the orthorhombic KNbO3(100) surface (a half-occupied layer of KO termination above NbO2, from the bulk band edges) was studied in hybrid DFT (HSE06), where its electron affinity equals 2.23 eV.